Calculated properties

BaMgPt2Ag2 (space group Cmmm) was studied in r2SCAN, where its net magnetic moment equals 0.00 μB per atom.